Simulation summary

MoO(OH)Cl2 bound to the silicon-terminated (10-11) face of hexagonal-phase MoSi2 was studied in rev-vdW-DF2 (remark: this method missed its lab check; some starts fell apart, so it may be short-lived), where its formation energy taking Mo(s), HCl(g), H2O(g) and H2(g) as the reference states equals -3.52 eV. Within r2SCAN + T-matrix and Boltzmann transport, Se on Ge's site in diamond-cubic Ge in Fd-3m (neutral) (remark: this method missed its lab check; rough, as its electronic state depends on the k-points; sensitive to a small gap between the defect's levels) is found to have a defect concentration for a 10% reduction in lattice thermal conductivity at 300 K of 1e+19 cm⁻³ and a defect concentration for a 50% reduction in lattice thermal conductivity at 300 K of 1.6e+20 cm⁻³. The bound vacancy–oxygen pair in Pd in No. 225 (O coordinated by 3 Pd, vacancy formation energy included, O from H2O releasing H2) was studied in PBEsol on rescaled r2SCAN geometries (remark: not checked against measurements; run without spin, though r2SCAN would give the crystal moments), where its heat of solution without zero-point correction equals 3.84 eV and its zero-point-corrected dissolution energy (zero-point term from r²SCAN) equals 3.62 eV. An O atom (bonded to 2 Ga and 1 Zn; 2.13 Å from the defect) at an O vacancy holding two H (charge +2; as one H on metal and a hydroxyl; the missing O was bonded to 2 Ga and 2 Zn; nearest metals Ga at 1.8 Å, Zn at 2.6 Å, Zn at 2.9 Å, Ga at 3.0 Å and Zn at 3.1 Å) in amorphous gallium-zinc oxide (1:1 Ga:Zn) was studied in r2SCAN meta-GGA (remark: such values missed their lab check; a learned potential made the glass), where its C_Q (e²qQ/h) of ¹⁷O equals 4.08 MHz and its ηQ equals 0.27. the Al adatom on Al3Hf(101) (D022 structure, Al-terminated) (bulk-truncated surface, most stable termination) was studied in PBEsol + transition-state theory with r2SCAN vibrations (remark: the same calculation in r2SCAN missed its lab check on pure metals' adatoms), where its log10[Dd (cm²/s)] across [010] at T = 300 °C equals -3.8, its log10 surface mass diffusivity δD [cm³/s], stoichiometric crystal, across [010], 100 °C equals -24.9, its log10 surface mass diffusivity δD [cm³/s], stoichiometric crystal, across [010], 300 °C equals -19.3 and its log10 surface mass diffusivity δD [cm³/s], stoichiometric crystal, across [010], 400 °C equals -17.7. The solute Ni on the (111) surface of Rh in Fm-3m (unreconstructed, with the B step (close-packed, with a triangular microfacet), on the vicinal (332) surface with terraces 12.3 Å wide, one Ni per 8.0 Å of step, with Ni in place of a top-layer Rh atom at the step's foot) was studied in DFT (PBEsol) (remark: converged only to about 0.04 eV), where its work function change relative to the clean surface equals 0.10 eV. An In atom (neighbours O at 2.02, 2.08, 2.12, 2.13 and 2.15 Å; nearest metal In at 3.12 Å) in amorphous In-Ga-Zn oxide (In:Ga:Zn = 2:1:1) (defect-free, quenched sample 7) was studied in r2SCAN meta-GGA (remark: not checked against measurements; a learned potential made the glass), where its In 1s binding energy shift without final-state effects, relative to the In average in the defect-free film equals -0.15 eV. Pt on the Al site (PtAl) in w-AlN (1×10^20 uncharged defects per cm³, each with 3 unpaired electrons) was studied in PBEsol (partly with r2SCAN force constants) + T-matrix and Boltzmann transport (remark: the same calculation in r2SCAN missed its lab check; leaves out scattering by the defect's spin or reorientation), where its lattice thermal conductivity perpendicular to the c axis at 300 K equals 109 W m⁻¹ K⁻¹ and its lattice thermal conductivity along the c axis at 300 K equals 119 W m⁻¹ K⁻¹. Within r2SCAN+rVV10, the reaction Si-CH3 + NH3 → Si-NH2 + CH4 of one molecule with one Si-CH3 bond in carbon-doped oxide (SiCOH) with one CH3 per Si (amorphous Si22C22O33H66 model) (TS structure, single representative site, starting from Si-C length 1.84 Å, attacked Si coordination 3 O + 1 C, leaving C coordination 3 H + 1 Si, angles at C of 109, 111 and 113 deg to the bond) (remark: the glass is a bond-switching model) is found to have a net Bader charge of the silicon atom under attack of 3.16 e, a partial charge (Bader) on the leaving C of -0.47 e, a Bader effective charge of the N atom originating from the molecule of -1.49 e and a Bader charge of the transferred hydrogen of 0.49 e. The reaction O-AlMe(OiPr)* + H2O → O-Al(OH)(OiPr)* + CH4 (co-reactant's ligand exchange; following O-H* + AlMe2(OiPr) → O-AlMe(OiPr)* + CH4; the grafted Al is bonded to two O of the surface) on amorphous InGaZnO4 with an areal OH density of 6.9 groups/nm² (1.16 nm² surface cell) was studied in r2SCAN+rVV10 (remark: one patch of a glass that a learned potential made), where its Al-O internuclear distance across the new bond in the optimized product structure equals 1.70 Å. Within PBEsol ΔSCF on r2SCAN+rVV10 geometries, a C atom (in C8H24N4Ta; bonded to 3 H and N; C-N 1.46 Å) of reacted Ta(NMe2)5 (split into C8H24N4Ta (on W) and C2H6N (on W)) on bare W(110) surface (coverage 0.88 × 10¹⁴ cm⁻²) (remark: not checked against measurements; other products may be lower) is found to have a C 1s core-electron binding energy shift ΔCEBE relative to C with 3 H and N as bonded neighbours in Ta(NMe2)5 vapour, after adding the work function of the surface without the adsorbate of -0.17 eV. the reaction RhH(PF3)4* → Rh(PF3)4* + H* on Si-terminated MnP-type RhSi(011) (axes b < a < c) was studied in optB88-vdW//rev-vdW-DF2 (remark: this method puts whole depositions too far uphill), where its reaction energy for separately adsorbed reactants and products equals -0.87 eV.